Simulation summary

1. BaIr4Sb12 (Im-3), (100) surface, slab: large: RPBE adsorption energy of OH by RPBE -0.34 eV, adsorption energy of OOH by RPBE 3.05 eV, adsorption energy of OH less that of OOH by RPBE -3.39 eV
2. tetragonal LiBeGa₄SbAs₄ (I-4, no. 82): HSEsol energy of formation -0.4 eV/atom
3. monoclinic TiGe₃Si₈N₁₆ (Pm, no. 6), (1 0 -1) surface: r2SCAN (remark: may be polar) surface energy 2.7 J/m2
4. Ga2AlAs3 (Pmn21): r2SCAN+rVV10 bulk modulus 76 GPa
5. Ba3Sn(PF6)8 (Amm2), (010) surface: r2SCAN+rVV10 surface energy 0.3 J/m2
6. ThTe2 (P-3m1): HSE06 computed band gap 1.9 eV
7. TaRh (P4/mmm): r2SCAN spin polarisation of the current, negative for the minority spin 0.00 %, lowest plasma frequency of any direction 7.42 eV, highest plasma frequency of any direction 7.60 eV, resistivity times mean free path 6.3 10⁻¹⁶ Ω m², resistivity times mean free path, along the best axis 6.2 10⁻¹⁶ Ω m², resistivity times mean free path, along the worst axis 6.3 10⁻¹⁶ Ω m²
8. orthorhombic BaAg₂TiS₄ (I222, no. 23): r2SCAN+rVV10 net moment 0.0 μB/atom